DFT results

amorphous Ga30Ge28Se42 by r2SCAN meta-GGA (remark: a learned potential made the glass) -> static relative permittivity 16.2
amorphous Sn71W20Ge9 oxide by r2SCAN with HSE06's shift (remark: a learned potential made the glass) -> computed Tauc bandgap Eg 3.35 eV, n (λ = 633 nm) 2.034
amorphous Al58Zr42 oxynitride with 47% N by r2SCAN+rVV10 (remark: a learned potential made the glass) -> density 4.338 g/cc, E 165 GPa, average cation coordination number 4.93, mean bond length 2.005 Å, formation energy relative to the pure elements -2.44 eV per atom
melt-quenched amorphous In0.88Al0.06Si0.06O1.53 by r2SCAN with HSE06's shift (remark: a learned potential made the glass) -> n (λ = 633 nm) 2.065
amorphous Sn71Ga16Zn13 oxide by r2SCAN+rVV10 (remark: a learned potential made the glass) -> density 6.239 g/cc, E 114 GPa, average cation coordination number 5.47, mean bond length 2.034 Å, formation energy relative to the pure elements -1.75 eV per atom
melt-quenched amorphous Ti0.64Ga0.31Ge0.05O1.845 by r2SCAN with HSE06's shift (remark: a learned potential made the glass) -> computed Tauc bandgap Eg 4.20 eV, n (λ = 633 nm) 2.219
melt-quenched amorphous Si0.79K0.21O1.68 by r2SCAN with HSE06's shift (remark: a learned potential made the glass) -> computed Tauc bandgap Eg 6.50 eV, n (λ = 633 nm) 1.478
melt-quenched amorphous Sb0.24Se0.76 by a learned potential -> density 4.930 g/cc, atomic number density 33.27 atoms/nm³